Simulation summary

fcc Ir(100) with one adsorbed Ir atom per cell, surface unit cell of area 118 Å² by r²SCAN -> avg. Ir-Ir bond length (added atom to substrate) 2.53 angstrom